DFT results

Task: estimate the r2SCAN result for Ag₆HfY (No. 25).
Answer: colour CIELAB (L*) 78, colour CIELAB (a*) 0.00, colour CIELAB (b*) 9 and colour CIELAB (C*) 9

Task: estimate the r2SCAN result for LaRu₃Ta₂ (No. 123).
Answer: mean Bader basin volume (La) 21.2 Å³, mean Bader basin volume (Ta) 13.2 Å³ and mean Bader basin volume (Ru) 20.0 Å³

Q: What does r2SCAN+rVV10 give for TlCeAlS4 (P21/m)?
A: The electron density of states mass is 22 m_e, the effective density of conduction states at 300 K is 2.5e+21 per cm³, the distance to the next conduction band is 0.00 eV, the hole mass is 0.68 m_e, the hole density of states mass is 1.2 m_e and the effective density of valence states at 300 K is 3.1e+19 per cm³.

Task: estimate the r2SCAN result for Cu₃FeHf₄ (No. 47).
Answer: energy of formation -0.12 eV/atom

Task: estimate the r2SCAN+rVV10 result for Br₄In₃Rb (No. 65).
Answer: hole mass (along b) 0.31 m_e, hole mass (along c) 0.32 m_e and hole mass (along a) 0.32 m_e

Task: estimate the r2SCAN result for ordered K₀.₄Na₀.₆H (No. 12).
Answer: electrons per atom (filled shells, K 3p) 6.0, band centre from the valence band top (filled shells, K 3p) -13.09 eV, electrons per atom (filled shells, H 1s) 1.6 and band centre from the valence band top (filled shells, H 1s) -0.82 eV

Task: estimate the r2SCAN shifted to the HSE06 gap result for LiNb₃O₁₀Sr₂ (No. 5).
Answer: onset of direct absorption at 1 per μm 3.99 eV, computed onset above band gap 1.03 eV, onset of direct absorption at 10 per μm 4.51 eV, direct absorption at 589 nm 0.00 per μm and efficiency of an ideal solar cell 0.5 μm thick by direct absorption 0.0 %

Task: estimate the r2SCAN result for Y4ZrAg5 (P4/mmm).
Answer: net moment 0.12 μB/atom

Task: estimate the r2SCAN result for B₂MgRh₅Y₂ (No. 127).
Answer: reflectance (450 nm) 46 %, reflectance (550 nm) 49 %, reflectance (633 nm) 53 % and reflectance (650 nm) 52 %

Q: What does r2SCAN+U+rVV10 give for Br₆CrK₂Tl (No. 14)?
A: The mean Bader charge (K) is 0.86 e, the mean Bader charge (Tl) is 0.68 e, the mean Bader charge (Cr) is 1.50 e and the mean Bader charge (Br) is -0.65 e.

Task: estimate the r2SCAN shifted to the HSE06 gap result for C₇Y₄ (No. 14).
Answer: computed onset above band gap 0.18 eV, onset of direct absorption at 10 per μm 1.60 eV, direct absorption at 589 nm 33 per μm and efficiency of an ideal solar cell 0.5 μm thick by direct absorption 27.7 %

Q: What does r2SCAN+rVV10 give for CaP₂Sn₂Sr (No. 99)?
A: The interband ε2 (0.5 eV) is 2.3, the interband ε2 (0.75 eV) is 2.2, the interband ε2 (1 eV) is 3.7, the interband ε2 (1.25 eV) is 10, the interband ε2 (1.5 eV) is 6.9 and the interband ε2 (2 eV) is 8.9.